r2SCAN run on LiPrGe (10-10) surface [P-62m], 6.2 Å thin film (remark: doubtful: the cell isn't fully relaxed) finished: net moment = 0.68 μB/atom
rVV10 run on Hf3S5Te [P31m], two-dimensional crystal, 2 ML finished: theoretical band gap = 0.84 eV
r2SCAN run on ordered In0.2Ga0.8P0.4Sb0.6 [R3m] finished: theoretical band gap = 0.00 eV
PBEsol run on CaMgAg5 [I-4m2] finished: volume = 19.2 Å³/atom
PBEsol run on Ti2WIn [P4/mmm], neutral W-on-Ti antisite, 32-atom cell, from the pure elements finished: defect formation energy = 0.88 eV
r2SCAN+D3(BJ) run on Zr2ZnSi (010) surface [Amm2], 5.7 Å thin film finished: work function = 3.89 eV
HISS run on MgScIrPt [P4mm] finished: density of states within about 0.4 eV of the Fermi level = 0.163 states/eV per atom
PBEsol+SOC run on MgLaCu2, slab model of the (10-10) surface, around 8 Å in thickness finished: density of states within about 0.2 eV of the Fermi level = 0.727 states/eV per atom